{"formula": "MeSH adsorbed on bare Rh(111)", "case": "molecular adsorption, coverage 1.01 nm⁻²", "xc": "r²SCAN+rVV10", "remark": "this method missed its lab check; at best metastable, as a reacted form is lower in r2SCAN+rVV10", "adsorption energy (negative if bound) [eV]": -1.67}
{"formula": "HCOOH/β-Si3N4(0001) with 6.0 F nm⁻² and 6.0 NH nm⁻²", "case": "molecular adsorption, coverage 0.67 nm⁻²", "xc": "ωB97M-V//r²SCAN+rVV10", "remark": "not checked against measurements", "adsorption energy (negative if bound) [eV]": -0.56}
{"formula": "C2H2(ads) on Ru(10-15)", "xc": "RPBE//rev-vdW-DF2", "remark": "the same calculation in rev-vdW-DF2 missed its lab check", "adsorption energy E_ads (negative = bound) [eV]": -2.45, "ΔE_form (ref. CH4(g) and H2(g)) [eV]": 2.09}
{"formula": "tBuOH adsorbed on α-quartz SiO2(0001) with 9.7 geminal silanols per nm²", "case": "molecular adsorption, coverage 0.70 nm⁻²", "xc": "HSE06-D3//r²SCAN+rVV10", "remark": "the same calculation in r2SCAN+rVV10 missed its lab check", "adsorption energy (negative if bound) [eV]": -0.75}
{"formula": "CO/TiN(100) adsorption system with a bare substrate", "case": "molecular adsorption, coverage 0.86 nm⁻²", "xc": "RPA@PBEsol//r²SCAN+rVV10", "remark": "not checked against measurements; the program warned about an electronic state", "adsorption energy (negative if bound) [eV]": -0.42}
{"formula": "Ir(CH2CHCH2)3(ads) on CH3C-precovered Ir(111) with a CH3C areal density of 3.7 × 10^14 cm⁻²", "case": "surface cell area 1.61 nm²", "xc": "r²SCAN+rVV10//rev-vdW-DF2", "remark": "the same calculation in rev-vdW-DF2 missed its lab check on clean surfaces", "adsorption energy E_ads (negative = bound) [eV]": -1.02}
{"formula": "Al(CH3)Cl2 adsorbed on Al-terminated Al3Ta(110)", "xc": "rev-vdW-DF2", "remark": "this method missed its lab check", "adsorption energy E_ads (negative = bound) [eV]": -2.01, "ΔE_form (ref. Al(s), CH4(g), HCl(g), H2(g)) [eV]": -3.54}
{"formula": "Si(OEt)4 adsorbed on bare MgO(100)", "case": "molecular adsorption, coverage 0.71 nm⁻²", "xc": "ωB97M-V//r²SCAN+rVV10", "remark": "not checked against measurements", "adsorption energy (negative if bound) [eV]": -2.25}
{"formula": "Al(CH3CH(CH2)CH3)2(Me-amd) adsorbed on Al-terminated RuAl(100)", "case": "Me-amd: N,N'-dimethylacetamidinate", "xc": "rev-vdW-DF2", "remark": "this method missed its lab check", "adsorption energy E_ads (negative = bound) [eV]": -1.86, "ΔE_form (ref. Al(s), CH4(g), NH3(g), H2(g)) [eV]": 6.58}
{"formula": "Sn(NMe2)4 adsorbed on bare W(110)", "case": "molecular adsorption, coverage 0.88 nm⁻²", "xc": "rev-vdW-DF2", "remark": "the same calculation in r2SCAN+rVV10 missed its lab check; at best metastable, as a reacted form is lower in r2SCAN+rVV10", "adsorption energy (negative if bound) [eV]": -3.25}
{"formula": "ZnEt2 adsorbed on hydroxylated monoclinic HfO2(-111), with 2.3 terminal OH and 2.3 bridging OH per nm²", "case": "molecular adsorption, coverage 0.76 nm⁻²", "xc": "HSE06-D3//r²SCAN+rVV10", "remark": "not checked against measurements", "adsorption energy (negative if bound) [eV]": -1.62}
{"formula": "pyridine adsorbed on bare rutile TiO2(110)", "case": "coverage 0.87 per nm², intact", "xc": "HSE06-D3//r²SCAN+rVV10", "remark": "depends on the slab's thickness", "adsorption energy (negative if bound) [eV]": -1.60}
{"formula": "HCl adsorbed on fluorinated bixbyite Y2O3(111), with 3.1 bridging F per nm²", "case": "coverage 0.52 per nm², intact", "xc": "RPA+rSE@PBEsol//r²SCAN+rVV10", "remark": "not checked against measurements; at best metastable, as a reacted form is lower in r2SCAN+rVV10", "adsorption energy (negative if bound) [eV]": -0.39}
{"formula": "MoOCl2 adsorbed on Mo(111)", "xc": "rev-vdW-DF2", "remark": "this method missed its lab check", "adsorption energy E_ads (negative = bound) [eV]": -6.58, "ΔE_form (ref. Mo(s), HCl(g), H2O(g), H2(g)) [eV]": -5.50}
{"formula": "CH3F adsorbed on bare Cu(111)", "case": "coverage 1.14 per nm², intact", "xc": "vdW-DF2", "remark": "the same calculation in r2SCAN+rVV10 missed its lab check", "adsorption energy (negative if bound) [eV]": -0.20}
{"formula": "SiH4 on hydroxyl-covered monoclinic ZrO2 (-111) with μ1-OH, bridging OH and H2O densities of 2.3, 2.3 and 2.3 nm⁻², respectively", "case": "molecular adsorption, coverage 0.75 nm⁻²", "xc": "ωB97M-V//r²SCAN+rVV10", "remark": "not checked against measurements", "adsorption energy (negative if bound) [eV]": -0.42}
{"formula": "benzene adsorbed on Si(100)-(2×1), with one OH and one H on each dimer, and every OH on the same side of the row", "case": "coverage 0.85 per nm², intact", "xc": "RPBE-D3//r²SCAN+rVV10", "remark": "not checked against measurements", "adsorption energy (negative if bound) [eV]": -0.40}
{"formula": "XeF2 adsorbed on Si0.5Ge0.5(100)-(2×1), with one H on each dimer atom", "case": "coverage 0.82 per nm², intact", "xc": "RPBE-D3//r²SCAN+rVV10", "remark": "not checked against measurements; one random arrangement of the alloy; at best metastable, as a reacted form is lower in r2SCAN+rVV10", "adsorption energy (negative if bound) [eV]": -0.25}
{"formula": "NH on fluorinated alpha-Al2O3(0001) with 15.3 bridge-bonded F per nm²", "case": "molecular adsorption, coverage 0.73 nm⁻²", "xc": "HSE06-D3//r²SCAN+rVV10", "remark": "not checked against measurements; at best metastable, as a reacted form is lower in r2SCAN+rVV10", "adsorption energy (negative if bound) [eV]": -0.11}
{"formula": "MeOH adsorbed on fluorinated wurtzite ZnO(10-10), with 11.9 F per nm²", "case": "coverage 0.75 per nm², intact", "xc": "HSE06-D3//r²SCAN+rVV10", "remark": "not checked against measurements; the surface is metastable, as it has a lower form", "adsorption energy (negative if bound) [eV]": -0.90}
{"formula": "cyclo-CH2CH2CH2CHCH adsorbed on the Al/Rh-terminated RhAl(110) surface", "xc": "RPBE//rev-vdW-DF2", "remark": "the same calculation in rev-vdW-DF2 missed its lab check", "adsorption energy E_ads (negative = bound) [eV]": -0.07, "ΔE_form (ref. CH4(g) and H2(g)) [eV]": 5.30}
{"formula": "HCl adsorbed on GaN(0001), with NH2 on three in four of the top Ga atoms and NH3 on the rest", "case": "coverage 0.95 per nm², intact", "xc": "rev-vdW-DF2//r²SCAN+rVV10", "remark": "not checked against measurements; the slab has an unscreened polarization field; at best metastable, as a reacted form is lower in r2SCAN+rVV10", "adsorption energy (negative if bound) [eV]": -0.13}
{"formula": "Ag(111) with adsorbed AlCl3 and no other surface species or termination layer", "case": "molecular adsorption, coverage 0.87 nm⁻²", "xc": "vdW-DF2", "remark": "the same calculation in r2SCAN+rVV10 missed its lab check; counts from the monomer, though the vapour can be largely dimers", "adsorption energy (negative if bound) [eV]": -0.63}
{"formula": "Si-terminated hexagonal MoSi2(10-11) with adsorbed SiH2I2", "xc": "RPBE//rev-vdW-DF2", "remark": "the same calculation in rev-vdW-DF2 missed its lab check", "adsorption energy E_ads (negative = bound) [eV]": 0.24, "E_form (ref. HI(g), SiH4(g), H2(g)) [eV]": -0.99}